First-principles data

Compound  Space group  Case  Method  Remark  Result
Ge7Si  Pm  neutral Ge vacancy (site 12 of 14), 64-atom cell, Ge-rich  GGA-PBEsol  doubtful  E$_{f}$ 1.9 eV
MoAlSb  I4mm  (100) surface, 6.9 Å film  r²SCAN  -  WF 4.3 eV
Ba$_{4}$ZnO  Cmcm, #63  -  GGA-PBEsol  -  E$_{f}$ -0.9 eV/atom
Sr$_{3}$Zn$_{2}$Al$_{7}$  C2/m, #12  neutral vacancy on the Sr sublattice (16-fold site), 36-atom cell, from the pure elements  GGA-PBEsol  -  E$_{f}$ 2.1 eV